Calculated properties

HSE06 hybrid DFT predicts that orthorhombic AlB2N2As (Fmm2) (remark: doubtful) has a hole effective mass m_h* harmonically averaged over directions of 0.626 m0.
DFT (PBEsol) gives rhombohedral H4SnNBr3 (R3) a hole effective mass m_h* harmonically averaged over directions of 0.178 m0.
HSE06 hybrid DFT predicts that rhombohedral Pb2GeBr6 (R-3m) (remark: doubtful) has a hole effective mass m_h* harmonically averaged over directions of 1.878 m0.
rVV10 gives Ge2H6O2S (Cmcm) (-0.75% uniaxial strain along [010]) (remark: doubtful) a hole effective mass m_h* harmonically averaged over directions of 1.182 m0.
DFT (PBEsol) predicts that tetragonal Pb3SnHf2O9 (P4/mmm) (at 1.5 GPa) (remark: doubtful: two programs disagree under PBEsol) has a hole effective mass m_h* harmonically averaged over directions of 0.484 m0.
r2SCAN meta-GGA predicts that HgMg3S3Te (R3m) has a hole effective mass m_h* harmonically averaged over directions of 0.282 m0.
r2SCAN meta-GGA gives Mg2Zn3SSe4 (R3m) a hole effective mass m_h* harmonically averaged over directions of 0.435 m0.
DFT (PBEsol) gives orthorhombic SrGa2Te4 (Cccm) (remark: doubtful: the gap is so narrow that the bands may be inverted) a hole effective mass m_h* harmonically averaged over directions of 0.255 m0.
r2SCAN meta-GGA predicts that trigonal RbLiSnF6 (P312) (remark: doubtful) has a hole effective mass m_h* harmonically averaged over directions of 7.759 m0.
DFT-LDA gives tetragonal ordered Ba0.5Sr0.5HfO3 (I-42m) (remark: doubtful) a hole effective mass m_h* harmonically averaged over directions of 2.326 m0.
DFT (PBEsol) gives vacancy-ordered double perovskite Cs2PtCl6 (Fm-3m) (+1.6% uniaxial strain along [110]) (remark: doubtful) a hole effective mass m_h* harmonically averaged over directions of 3.238 m0.
HSE06+D3(BJ) gives monoclinic C12H16CdN2S8 (C2/m) (remark: doubtful) a hole effective mass m_h* harmonically averaged over directions of 2.909 m0.